Calculations on a neutral Li vacancy in LiScTi2O6 in R3 (40-atom cell, from the pure elements) with DFT (PBEsol) yield a formation energy of 5.3 eV.
Calculations on a neutral S-on-Se antisite (site 3 of 3) in Cd3ZnSSe3 in Pm (32-atom cell, from the pure elements) with hybrid DFT (HSE06) yield a formation energy of -0.1 eV.